{"formula": "Rb2WCl6", "sg": "Fm-3m, no. 225", "case": "constrained to the Rb2WBr6 lattice", "xc": "rev-vdW-DF2", "near-Fermi-level density of states (DOS, window half-width ≈ 0.2 eV) [states/eV per atom]": 1.382}
{"formula": "CoNi2Cu2", "sg": "R3m, no. 160", "case": "(0001)-plane biaxial strain: +1%", "xc": "DFT-PBE", "near-Fermi-level density of states (DOS, window half-width ≈ 0.2 eV) [states/eV per atom]": 0.997, "spin polarization P close to the Fermi level [%]": -62.30, "maximum local spin moment [Bohr magnetons]": 1.668, "E_strain [meV/atom]": 2.546, "average in-plane stress (tensile positive) [GPa]": 3.474}
{"formula": "LuLaTe6", "case": "atomically thin sheet, -0.75% equibiaxial in-plane strain", "xc": "DFT-PBEsol", "remark": "doubtful", "near-Fermi-level density of states (DOS, window half-width ≈ 0.2 eV) [states/eV per atom]": 0.244}
{"formula": "Co2Cu", "sg": "I4/mcm, no. 140", "xc": "DFT-PBE", "near-Fermi-level density of states (DOS, window half-width ≈ 0.2 eV) [states/eV per atom]": 1.098, "spin polarization P close to the Fermi level [%]": -71.20, "maximum local spin moment [Bohr magnetons]": 1.672}